Simulation summary

We ran HSE06 + SOC on holes in PtGeS3 (space group No. 12) and found that its Seebeck coefficient at 300 K and a carrier concentration of 1e+18 cm⁻³ is 513 uV/K, its Seebeck coefficient at 300 K and a carrier concentration of 1e+19 cm⁻³ is 316 uV/K, its Seebeck coefficient at 300 K and a carrier concentration of 1e+20 cm⁻³ is 134 uV/K and its Seebeck coefficient at 300 K and a carrier concentration of 1e+21 cm⁻³ is 32 uV/K.
When Lu3AlO6 (space group Cmc21) is calculated with r2SCAN meta-GGA, the largest longitudinal piezoelectric stress constant is 0.45 C m⁻², the maximum d_33 over all directions is 2.9 pC/N, the maximum shear piezoelectric coefficient d is 6.6 pC/N, the magnitude of the hydrostatic piezoelectric coefficient d_h is 0.3 pC/N, the largest longitudinal piezoelectric voltage constant is 24.3 mV m/N and the maximum k_t² is 0.6 %.
We ran r2SCAN meta-GGA on Ca4Ta6O19 (space group I23) (remark: signs depend on the cell's orientation) and found that its piezoelectric constant d14 is -55.3 pC/N.
When RbYO2 (space group No. 166) (at T = 600 K) is calculated with r2SCAN meta-GGA, the phonon thermal conductivity along the a axis is 4.1 W m-1 K-1, the LTC along the b-axis is 4.1 W m-1 K-1 and the lattice thermal conductivity along [001] is 2.2 W m-1 K-1.